Simulation summary

According to RPBE, a Si dangling bond back-bonded to three C atoms near the interface of SiO₂ on the polar faces of 4H-SiC (model 3) (0.6 Å into the 4H-SiC from interface 1, the Si face, (0001), of 4H-SiC against SiO2, total charge 0, reaction: Si• + H2O → Si-OH + H) (remark: one path at one site in one model; the released atom ends up bonded, not free; not checked against measurements) has a ΔEIS vs. DB⁰ + H₂O(g) of 0.27 eV and a final-state energy, EFS, with the bare neutral dangling bond and H₂O in the gas phase as the energy zero of -1.66 eV. According to r2SCAN+rVV10, La,F-codoped polar orthorhombic HfO₂ (Pca2₁) with La on 12.5% of cation sites and F on 6.25% of anion sites (fully relaxed (zero stress), one Hf₂₈La₄O₆₀F₄ SQS realization, single ferroelectric domain, Voigt axes 1 ∥ long lattice vector and 3 ∥ P counted from fluorite) (remark: not checked against measurements) has a piezoelectric strain coefficient d33 of -1.4 pm/V, a piezoelectric strain coefficient d31 of -3.3 pm/V, a piezoelectric strain coefficient d32 of -1.3 pm/V, a piezoelectric strain coefficient d15 of -2.1 pm/V, a piezoelectric strain coefficient d24 of 7.0 pm/V and a thin-film piezoelectric coefficient d33,f along c, substrate-clamped of -3.01 pm/V.